With HSE06 hybrid DFT, we obtain for monoclinic Al5As8Bi2GaIn4 [C2] (remark: doubtful: it includes the strain energy of another functional's geometry) a ΔE_mix vs. I-4m2 In2Al3As4Bi and I-4m2 In2Ga3As4Bi of -2.017 meV per atom.